Calculated properties

Q: What does r²SCAN give for cubic MgScPdNi (space group F-43m)?
A: The unit-cell edge length a is 6.327 Å.

Q: What does r²SCAN give for a tin-on-boron substitution (Sn_B) (site 1 of 2) in tetragonal Ga3B4P7 (space group I-4m2) (12.5% Sn)?
A: The unit-cell edge length a is 3.522 Å, the c-axis lattice parameter is 35.95 Å, the average distance from the dopant site to its 4 nearest neighbors is 2.455 Å and the per-atom volume change ΔV/V0 is 5.855 %.

Q: What does PBEsol give for a (001) film of LaRhAl2 (about 11 Å thick (on the ordered crystal's own axes))?
A: The unit-cell edge length a is 4.272 Å, the unit cell dimension b is 10.21 Å, the mean nearest-neighbour distance is 2.580 Å and the vertical height h between the lowest and highest atoms is 9.732 Å.

Task: estimate the r²SCAN result for Ca2Mg6Y (space group P6/mmm).
Answer: unit-cell edge length a 9.142 Å, c-axis lattice parameter 3.481 Å, crystallographic density Dx 2.075 g/cc, mean nearest-neighbour distance 3.167 Å and minimum atomic pair distance r_min 3.011 Å

Q: What does HSE06 give for cubic Co3Si7 (space group Im-3m)?
A: The unit-cell edge length a is 7.868 Å.

Task: estimate the HSE06 result for a zinc-on-silicon substitution (Zn_Si) in beta-cristobalite SiO2 (space group I-42d) (1 in 8).
Answer: unit-cell edge length a 4.924 Å, c-axis lattice parameter 7.723 Å, average distance from the dopant site to its 4 nearest neighbors 1.894 Å and per-atom volume change ΔV/V0 1.552 %

Q: What does HSE06 give for tetragonal LaBiO2Te (space group I4mm)?
A: The unit-cell edge length a is 4.051 Å and the c-axis lattice parameter is 12.86 Å.

Task: estimate the r²SCAN result for orthorhombic AgBF4 (space group Cmcm).
Answer: unit-cell edge length a 6.968 Å, unit cell dimension b 6.373 Å and c-axis lattice parameter 7.166 Å

Q: What does HSE06 give for a chlorine-on-oxygen substitution (Cl_O) (4-fold site) in triclinic Na4MoN2O2 (space group P-1) (1 in 8)?
A: The unit-cell edge length a is 5.869 Å, the unit cell dimension b is 5.911 Å, the c-axis lattice parameter is 9.135 Å, the mean nearest-neighbor distance dNN of the dopant site is 2.489 Å and the per-atom volume change ΔV/V0 is 4.275 %.

Q: What does r²SCAN give for a germanium-on-tin substitution (Ge_Sn) in orthorhombic La5AuSn2 (space group Pbam) (1 in 8)?
A: The unit-cell edge length a is 8.334 Å, the unit cell dimension b is 12.98 Å, the c-axis lattice parameter is 4.859 Å, the average distance from the dopant site to its 9 nearest neighbors is 3.373 Å and the per-atom volume change ΔV/V0 is -1.097 %.

Task: estimate the r²SCAN result for a selenium-on-chlorine substitution (Se_Cl) in cubic Cs2NaBiCl6 (space group Fm-3m) (1 in 18).
Answer: unit-cell edge length a 10.92 Å, average distance from the dopant site to its 2 nearest neighbors 2.854 Å and per-atom volume change ΔV/V0 1.124 %

Task: estimate the r²SCAN result for a cobalt-on-rhodium substitution (Co_Rh) in orthorhombic LaRhIn2 (space group Cmcm) (1 in 8).
Answer: unit-cell edge length a 4.587 Å, unit cell dimension b 10.11 Å, c-axis lattice parameter 7.959 Å, average distance from the dopant site to its 7 nearest neighbors 2.742 Å and per-atom volume change ΔV/V0 -0.613 %

Q: What does r²SCAN give for N substituting for O in Sr3AlO (space group Pm-3m) (1 in 8)?
A: The unit-cell edge length a is 5.187 Å, the average distance from the dopant site to its 6 nearest neighbors is 2.558 Å and the per-atom volume change ΔV/V0 is 0.668 %.

Task: estimate the PBEsol result for LaFe (space group R-3m).
Answer: unit-cell edge length a 3.942 Å, c-axis lattice parameter 21.26 Å, crystallographic density Dx 6.783 g/cc, mean nearest-neighbour distance 2.613 Å and minimum atomic pair distance r_min 2.276 Å

Q: What does r²SCAN+D3(BJ) give for BiInSb2Te6 (space group P1)?
A: The unit-cell edge length a is 4.306 Å, the unit cell dimension b is 4.306 Å and the c-axis lattice parameter is 20.64 Å.

Task: estimate the r²SCAN result for monoclinic In2Al5As6Sb (space group Cm).
Answer: unit-cell edge length a 7.167 Å, unit cell dimension b 4.138 Å and c-axis lattice parameter 23.94 Å